Q: What does DFT-r2SCAN give for ScTaO4 in P-4m2?
A: The volume per atom is 10.6 A^3/atom.

Task: estimate the DFT (LDA) result for In2NP in R-3m, rhombohedral.
Answer: N(E) within ~0.2 eV of EF 0.283 states/eV per atom and average Fermi velocity 7.188 10⁵ m/s

Task: estimate the DFT-r2SCAN result for AsBrNaY in R3m, rhombohedral (at 2 GPa).
Answer: calculated Eg^dir 2.471 eV

Task: estimate the SevenNet-0 (machine-learned potential) result for HfN2Zr in Pmmn, orthorhombic (+2% biaxial strain in the (001) plane).
Answer: volume per atom 12.2 A^3/atom

Q: What does vdW-DF2 give for GeSi in Imm2, orthorhombic (+1% biaxial strain in the (010) plane, other dimensions held)?
A: The effective mass of electrons is 0.24 m_0.

Task: estimate the DFT-PBE result for N5TaTi2VZr in Imm2, orthorhombic (-4.5% uniaxial strain along [001], other dimensions held).
Answer: mean nearest-neighbour distance 2.102 Å, shortest Ta–neighbor distance in the first coordination shell 2.118 Å and distance from Ta to its farthest first-shell neighbor 2.179 Å

Task: estimate the PBE+D3(BJ) result for S4SnZr in P2/m, monoclinic (+2% uniaxial strain along [001], other dimensions held).
Answer: mean nearest-neighbour distance 2.559 Å, shortest S–neighbor distance in the first coordination shell 2.556 Å and distance from S to its farthest first-shell neighbor 2.661 Å

Q: What does DFT-PBE give for AgAs2CuS2 in Pmn21, orthorhombic (+1% biaxial strain in the (001) plane)?
A: The volume per atom is 22.1 A^3/atom.